Calculations on pyrite-type PdS2 (space group Pa-3) with r2SCAN+rVV10 (remark: doubtful: it includes the strain energy of another functional's geometry) yield an energy relative to the Pbca phase of 47.38 meV atom⁻¹.

Calculations on anatase (titanium dioxide) with Buckingham (force field) yield an energy relative to the Pbca phase of 41.81 meV atom⁻¹.

With MACE-MPA-0+D3(BJ) (machine-learned potential), we obtain for anatase hafnium oxide an energy relative to the Pbca phase of 37.28 meV atom⁻¹.

Calculations on silver(II) fluoride (space group P4$_2$/mnm, no. 136) with PET-MAD-S 1.6 (machine-learned potential) (remark: doubtful: it includes the strain energy of another functional's geometry) yield an energy relative to the Pbca phase of 22.37 meV atom⁻¹.

With PET-MAD-S 1.6 (machine-learned potential), we obtain for CdAs (space group P63mc) an energy relative to the Pbca phase of 293.5 meV atom⁻¹.